| Compound | Case | Method | Remark | Onset of the O K-edge absorption (where the cross-section reaches 0.25 Mb) [eV] | Centroid of the O K-edge absorption (over 528 to 548 eV) [eV] | Peak energy of the O K-edge absorption (1st of 4 peaks) [eV] | Peak energy of the O K-edge absorption (2nd of 4 peaks) [eV] | Peak energy of the O K-edge absorption (3rd of 4 peaks) [eV] | Peak energy of the O K-edge absorption (4th of 4 peaks) [eV] |
|---|---|---|---|---|---|---|---|---|---|
| underdense amorphous InGaZnO<sub>4</sub> of density 5.53 g/cm³ | O atom (neighbours In at 2.06 Å (which has 5 O), In at 2.10 Å (5 O), In at 2.12 Å (5 O), Zn at 2.23 Å (5 O)), undefected host, quenched structure no. 4, broadening width 1 eV, energies corrected to reproduce the experimental peak in ZnO | r²SCAN with half a core hole | such values missed their lab check; a learned potential made the glass | 531.69 | 538.60 | 534.2 | 536.3 | 539.8 | 542.0 |